When In4PSb3 (space group R3m) (-1.5% (0001) biaxial strain) is calculated with GGA-PBEsol, the lowest optical phonon at the zone centre (negative if imaginary) is 27.41 cm⁻¹.

We ran r2SCAN meta-GGA on HfFe4Si3 (space group P4/mmm) (-3% (001) biaxial strain) and found that its lowest optical phonon at the zone centre (negative if imaginary) is 176.1 cm⁻¹.

We ran r2SCAN meta-GGA on Hf3GeC (space group Cmcm) (in the Hf3SiC lattice) and found that its lowest optical phonon at the zone centre (negative if imaginary) is 95.09 cm⁻¹.

When Mn3Mg3Se4Te2 (space group P3m1) (+3% equibiaxial strain in (0001), other strain components zero) is calculated with r2SCAN meta-GGA (remark: not the ground state), the lowest optical phonon at the zone centre (negative if imaginary) is 25.84 cm⁻¹.

When Ru (-1% axial strain in the [1-100] direction) is calculated with EAM (force field), the lowest optical phonon at the zone centre (negative if imaginary) is 150.0 cm⁻¹.

We ran PET-OMat-S (machine-learned potential) on Ge5Si3 (space group Cm) (+2% equibiaxial strain in (010), other strain components zero) and found that its lowest optical phonon at the zone centre (negative if imaginary) is 73.37 cm⁻¹.

When In4GaAs3P2 (space group R3m) is calculated with SG4, the lowest optical phonon at the zone centre (negative if imaginary) is 30.70 cm⁻¹.

When CuLaBaSe3 (space group Cmcm) is calculated with HSE06 hybrid DFT, the lowest optical phonon at the zone centre (negative if imaginary) is 43.70 cm⁻¹.

When quaternary Heusler SnNiCoMn (+1% (001) biaxial strain) is calculated with MACE-MPA-0 (machine-learned potential), the lowest optical phonon at the zone centre (negative if imaginary) is 166.3 cm⁻¹.

When Ba4As2HBr (space group R-3m) (-1.5% (0001) biaxial strain) is calculated with r²SCAN+D4, the lowest optical phonon at the zone centre (negative if imaginary) is 33.13 cm⁻¹, the mean electronic relative permittivity is 5.841 and the long-wavelength refractive index (mean over directions) is 2.417.

We ran PET-OMat-S (machine-learned potential) on ZnBaSi (space group P-6m2) and found that its lowest optical phonon at the zone centre (negative if imaginary) is 94.82 cm⁻¹.

We ran SevenNet-0 (machine-learned potential) on GaIn2ScN4 (space group Pmm2) and found that its lowest optical phonon at the zone centre (negative if imaginary) is -145.2 cm⁻¹.

We ran Stillinger-Weber (force field) on Zn3HgS3Te (space group R3m) (-1.6% axial strain in the [1-100] direction) and found that its lowest optical phonon at the zone centre (negative if imaginary) is 39.83 cm⁻¹.

When CuRu2Ta (space group I-4m2) is calculated with MACE-MPA-0 (machine-learned potential), the lowest optical phonon at the zone centre (negative if imaginary) is 87.59 cm⁻¹.

We ran AM05 on Mg3ZnSe4 (space group P-43m) and found that its lowest optical phonon at the zone centre (negative if imaginary) is 76.49 cm⁻¹.

When AgSO4 (space group I-4) is calculated with HSE06 hybrid DFT, the lowest optical phonon at the zone centre (negative if imaginary) is -54.69 cm⁻¹.

When CoSn2 (space group Fm-3m) is calculated with MACE-MPA-0 (machine-learned potential), the lowest optical phonon at the zone centre (negative if imaginary) is 147.8 cm⁻¹.

We ran PET-OMAD-S (machine-learned potential) on Ga2CuAsS2 (space group I-4m2) and found that its lowest optical phonon at the zone centre (negative if imaginary) is 67.68 cm⁻¹.

When PbTe (space group P63/mmc) is calculated with rev-vdW-DF2, the lowest optical phonon at the zone centre (negative if imaginary) is -33.12 cm⁻¹.

We ran rev-vdW-DF2 on SbSeBr (space group P3m1) and found that its lowest optical phonon at the zone centre (negative if imaginary) is 78.05 cm⁻¹, its mean lattice thermal conductivity at 300 K is 2.142 W/(m K), its lattice thermal conductivity across the c axis at 300 K is 2.782 W/(m K) and its mean lattice thermal conductivity at 300 K with a single isotope of each element is 2.153 W/(m K).

We ran r²SCAN+D4 on Cs2TeI4 (space group I4/mmm) and found that its lowest optical phonon at the zone centre (negative if imaginary) is 13.44 cm⁻¹, its mean electronic relative permittivity is 3.686 and its long-wavelength refractive index (mean over directions) is 1.920.

We ran r2SCAN meta-GGA on FeMgF6 (space group R-3) (+1.6% (0001) biaxial strain) and found that its lowest optical phonon at the zone centre (negative if imaginary) is -675.1 cm⁻¹.

When SnZrCa2N4 (space group P2/m) (at a pressure of 4 GPa) is calculated with r2SCAN meta-GGA, the lowest optical phonon at the zone centre (negative if imaginary) is 103.2 cm⁻¹.

When Ru2TaSb (space group P4/mmm) is calculated with GGA-PBEsol, the lowest optical phonon at the zone centre (negative if imaginary) is -68.80 cm⁻¹.